RuO4 adsorbed on an amorphous Si3N4 surface carrying 4.3 NH2 and 4.3 NH groups per nm², molecular adsorbate, areal density 0.86 nm⁻²; r2SCAN+rVV10 (remark: a lower magnetic state wasn't used; one small patch, and a learned potential made the glass; the surface is metastable, as it has a lower form; a bond of the surface opens); length of the shortest adsorbate-to-surface Ru-N bond 2.36 angstrom; length of the shortest adsorbate-to-surface O-Si bond 1.66 angstrom; length of the shortest adsorbate-to-surface O-N bond 1.42 angstrom; shortest N-H···O hydrogen bond length, from surface H to acceptor O 1.97 angstrom; largest Ru-O bond length change upon adsorption 0.273 angstrom